Computed values

LAK on r2SCAN geometries predicts that a Zn atom (bonded to 4 O; 3.57 Å from the defect) at an O vacancy with one H 2.6 Å away (charge -1; as H on metal; the missing O was bonded to 1 In, 1 Ga and 1 Zn; the metals nearest to the vacant site are In at 1.5 Å, Ga at 1.6 Å, Ga at 2.6 Å, Ga at 3.5 Å and Ga at 3.6 Å) in glassy InGaZnO4 (remark: such values missed their lab check; a learned potential made the glass; the structure isn't a minimum in HSE06; metals trap two of the electrons, and in HSE06 such forms are almost never as stable as charge +1) has a quadrupole coupling C_Q of ⁶⁷Zn of 22.5 MHz.
DD-r2SCAN gives a W–H defect pair (W(Hf)–H(i)) in HfZrO4 [Pc] (net spin 1 μB at charge -2 and 0 μB at charge -3, in a metastable form at charge -2) (remark: such barriers missed their lab check, and real ones can be far lower) a classical capture barrier from the configuration-coordinate curves (electron capture at charge -2) of 0.00 eV and a Marcus capture barrier (electron capture at charge -2) of 0.00 eV.
r2SCAN+rVV10 gives the band of the C-H stretch of CH2 bonded to two Mo and O (the lower in wavenumber of 2 such; one mode per cell) at the reacting site after the step OMe* → H2C=O* + H* (earlier: OMe is adsorbed alone) on bare molybdenum (110) substrate (1.1 nm² cell) (remark: the product may have lower forms) a mean length of the stretching bonds of 1.145 Å and a Cartesian force constant between the bond's two atoms (along the bond) of 18.7 eV/Å².
rev-vdW-DF2//r2SCAN+rVV10 predicts that the etch step *W + *OH + HBr(g) → *W-Br + H2O(g) (HBr turning OH into H2O; once the site has reacted with 1 HBr) on O/W(110)-(2×1) at half-monolayer coverage, O in threefold hollows (1.13 nm² cell) (remark: not checked against measurements; a barrierless path may exist; a higher saddle may lie on the way; a lower path may exist; other bonds change too; the saddle covers only a later part of the step; the saddle covers only part of the step) has an activation barrier (from the adsorbed state) of 0.31 eV, a transition-state energy (relative to the separated reactants) of -0.18 eV, a reverse barrier (from the adsorbed products) of 0.97 eV and an overall barrier (largest rise from any state to a later one, desorption included) of 0.59 eV.
HSE06 ΔSCF on r2SCAN+rVV10 geometries predicts that an N atom (in a molecule with no bond to the surface; bonded to 3 C; accepting an H bond from O; one of 2 alike) of intact adsorbed tetramethylethylenediamine on α-cristobalite SiO2 (101) with silanol number α_OH = 4.9 nm⁻² (single silanols) (coverage 0.61 per nm²) (remark: not checked against measurements) has a core-level N 1s binding-energy shift (relative to N bonded to 3 C in gaseous tmeda) of 1.27 eV.
r2SCAN with HSE06 band edges + a hydrogenic model with r2SCAN's band mass gives La on Zn's site in Zn4SeS3 [P-43m] (an ordered alloy, in the growth that favours it most, with chemical potentials relative to the elements of -3.35 eV for La and -0.01 eV for Zn) (remark: not converged with the cell's size; not checked against measurements) a formation energy with Fermi level at valence band top (charge 0) of 3.17 eV.
LAK ΔSCF on r2SCAN geometries gives a Ga atom (neighbours O at 1.81, 1.83, 1.87 and 1.88 Å; nearest metal In at 2.93 Å; 3.88 Å from the defect) at interstitial H (charge +1; as a hydroxyl; nearest metals Ga at 2.3 Å, Ga at 2.6 Å, In at 2.6 Å, In at 3.0 Å and Ga at 3.0 Å) in amorphous indium gallium zinc oxide with an atomic ratio of In:Ga:Zn = 2:3:1 (remark: not checked against measurements; a learned potential made the glass; without the cell's charged background, about 0.2 eV higher per unit of positive charge) a core-level Ga 2p binding-energy shift (relative to its element's mean in the defect-free film) of -0.05 eV.
ωB97M-V/SMD//B3LYP-D4 gives Si–N bond cleavage in the silicon nitride cluster model Si(NHSiH3)2F-NHSiH3 by HF with H3PO4 in aqueous solution (3 further explicit waters, etchant at 1 mol/L, its parts already together, associative path) (remark: this method missed its lab check; no saddle was found, so a constrained structure stands in for it) an electronic energy of the first transition state relative to the separated reactants (Si-F forms) of -28.3 kJ/mol.
r2SCAN predicts that Al on Hf's site next to a vacancy of O in monoclinic HfO2 [P21/c] (on the O site with 4 Hf neighbours at a mean 2.20 Å, net spin 0 μB at charge -1 and 1 μB at charge -2) (remark: the pair isn't bound at some charges; one charge would lose its carrier to a band; this method missed its lab check) has a transition level above valence band (-1/-2) of 4.74 eV and a transition level below conduction band (-1/-2) of -0.15 eV.
r2SCAN+rVV10 predicts that one H atom on an unsupported h-BN monolayer with a 21.8° misorientation tilt boundary of five- and seven-membered rings bearing B–B bonds (the relaxed defect's two sides differ, and one is called the upper, at the transition state for passing through) has a height above the sheet's mid-plane of 0.23 Å, a Bader charge of H of -0.91 e, a magnetic moment in the PAW sphere of H of 0.00 μB, a shortest distance from the guest H to the sheet's B of 1.20 Å, a largest displacement of an atom of the sheet of 0.23 Å and a deformation energy of the sheet of 0.69 eV.
RPBE on rescaled r2SCAN geometries predicts that an additional F atom in a-Ti37Al27C36 (in one cell, at the highest saddle of the easiest endless path, with nearby atoms Al 1.73, Ti 2.01, Al 2.54 Å away, without zero-point energy) (remark: not checked against measurements; a cell of the glass isn't fully settled; the settled glass's own saddles weren't calculated, which makes the barrier unsure; for H in metallic glasses such barriers are mostly above the measured ones; a learned potential made the glass) has an activation energy of permeation (per atom, from F2 gas) of -2.03 eV.
DD-PBE0 on HSE06 geometries gives a vanadium interstitial in zinc blende SiGe (an ordered alloy, charge +1, spin 2, about Td symmetry, nucleus: Ge with 4 Si at 2.38 to 2.40 Å, 4.89 Å from the atom with the most spin, mean of 4 alike) (remark: the ground state is unsure; a mean over unlike nuclei or directions) a net spin on the atom (in its Voronoi cell) of 0.017 electrons.
r2SCAN gives a gallium dangling bond back-bonded to three N atoms with an F atom added, near the interface of Si3N4 on the polar faces of GaN (0.6 Å into the GaN from interface 1, the Ga face, (0001), of GaN against Si3N4) (remark: one site in one model; the site was built around H, so may be tight; a lower structure may be missing; not checked against measurements) a passivation reaction energy (negative if exothermic) exchanging atoms with F2 molecules (Fermi level at mid-gap of GaN) of -4.25 eV and a passivation reaction energy (negative if exothermic) from HF, releasing 1/2 H2 (Fermi level at mid-gap of GaN) of -1.43 eV.
PBEsol predicts that the band of the Ti-Cl stretch of Cl bonded to Ti (mixed with the symmetric Ru-Ti stretch of Ti bonded to Cl and three Ru; one mode per cell) at the reacting site after the step TiCl2* → TiCl* + Cl* (earlier: TiCl4 dissociates at its bond to Cl, then the fragment gives Cl to the face) on bare ruthenium (0001) substrate (1.0 nm² cell) (remark: such values missed their lab check in r2SCAN+rVV10; the product may have lower forms) has a harmonic wavenumber of 451 cm-1.
r2SCAN on HSE06 geometries predicts that a Si–Ti defect pair (Si(Zr)–Ti(Zr)) in m-ZrO2 (charge -1, spin 1/2, about C1 symmetry, nucleus: Si with 4 O at 1.64 to 1.71 Å and 1 Ti at 2.84 Å, part of the defect, 2.84 Å from the atom with the most spin) (remark: the isotropic part lacks core polarization) has an isotropic ²⁹Si hyperfine coupling a of -7.42 MHz and an axial ²⁹Si hyperfine coupling b (A∥ = a + 2b) of -0.58 MHz.
transition-state theory with Eckart tunneling on PW6B95-D3(BJ)//ωB97X-D3(BJ) predicts that gas-phase oxidative addition of GeH4 at Pt(CH3)2(cod) to form PtH(GeH3)(CH3)2(cod) (cod: 1,5-cyclooctadiene) (remark: the same calculation in ωB97M-V missed its lab check on rates; may be far slower at low pressure) has a log10 of the rate constant in cm³ molecule⁻¹ s⁻¹ (100 °C, high-pressure limit) of -23.9, a log10 of the rate constant in cm³ molecule⁻¹ s⁻¹ (200 °C, high-pressure limit) of -21.9, a log10 of the rate constant in cm³ molecule⁻¹ s⁻¹ (300 °C, high-pressure limit) of -20.5 and a log10 of the rate constant in cm³ molecule⁻¹ s⁻¹ (400 °C, high-pressure limit) of -19.6.
r2SCAN+rVV10 predicts that one N2 molecule on unsupported monolayer 1H-WS2 with a double S vacancy spanning both faces at the shortest possible distance (at the transition state for passing through) (remark: the top is a crossing of two spin states, not a saddle; the spin crossing may be too high; the gas bonds to the opening on its way, and may stay there; the molecule splits and forms again on the way; the molecule can also react with the sheet) has a distance of its centre of mass from the sheet's mid-plane of 2.05 Å, a lateral distance of its centre of mass from the defect's centre of 0.15 Å, an acute angle between the molecule's axis and the sheet's normal of 5 degrees, a Bader charge of the molecule of -0.68 e, a shortest distance from the molecule's N to the sheet's W of 2.13 Å and a N-N bond length in the molecule of 1.172 Å.
r2SCAN-D4//ωB97X-D3(BJ) gives the gas-phase abstraction Ti(CH3)2Cp2 + CH3 → Ti(CH2)(CH3)Cp2 + CH4 (remark: the same calculation in ωB97M-V missed its lab check on transition metals' reaction enthalpies) a reaction enthalpy at 298 K of -34.9 kJ/mol.
rev-vdW-DF2 predicts that RuCp2 adsorbed on bare Pt(111) (coverage 0.94 per nm², intact) (remark: the same calculation in r2SCAN+rVV10 missed its lab check; partly dissociated, with a bond stretched by over 18%) has an adsorption energy (negative if bound) of -1.84 eV.
DD-PBE0 on HSE06 geometries predicts that Ge on C's site next to a vacancy of C in C [Fd-3m] (charge +1, spin 1/2, about C2h symmetry, nucleus: C with 4 C at 1.54 to 1.56 Å, 2.46 Å from the atom with the most spin, mean of 2 alike) has an isotropic ¹³C hyperfine coupling a of 9.20 MHz, an axial ¹³C hyperfine coupling b (A∥ = a + 2b) of 2.34 MHz and a net spin on the atom (in its Voronoi cell) of 0.016 electrons.
r2SCAN gives an O atom (bonded to 3 In and 1 Ga; 3.87 Å from the defect) at interstitial H (charge -1; as a hydroxyl; nearest metals In at 2.6 Å, In at 2.6 Å, In at 2.9 Å, In at 3.2 Å and In at 3.5 Å) in amorphous In-Ga oxide (In:Ga = 3:1) (remark: such values missed their lab check; a learned potential made the glass; metals trap two of the electrons, and in HSE06 such forms are almost never as stable as charge +1) a quadrupole coupling C_Q of ¹⁷O of 2.45 MHz and a field-gradient asymmetry η of 0.11.
HSE06 on r2SCAN geometries gives an O atom (bonded to 1 In and 2 Ga; 2.68 Å from the defect) at an O vacancy (charge 0; the missing O was bonded to 1 In and 2 Ga; nearest metals Ga at 1.5 Å, In at 2.1 Å, Ga at 2.1 Å, In at 3.0 Å and In at 3.5 Å) in amorphous indium gallium oxide with an atomic In:Ga ratio of 2:1 (remark: such values missed their lab check; a learned potential made the glass) a quadrupole coupling C_Q of ¹⁷O of 6.08 MHz.
ωB97M-V without VV10//ωB97X-D3(BJ) predicts that gaseous Ti(SiH3)(NMe2)3 (name: tris(dimethylamido)(silyl)titanium) (remark: not checked against measurements) has a mean static electronic polarizability of 27.2 Å³.
r2SCAN+rVV10 predicts that AlN in the flat-layer P6_3/mmc-type hexagonal structure (planarity imposed), with Mg on 25% and Sn on 25% of cation sites (stress-free, one quasi-random Al24Mg12Sn12N48 cell) has an effective coordination number of Al of 4.3, a mean bond length of Al of 1.962 Å, an effective coordination number of Mg of 4.6, a mean bond length of Mg of 2.117 Å, an effective coordination number of Sn of 4.6 and a mean bond length of Sn of 2.093 Å.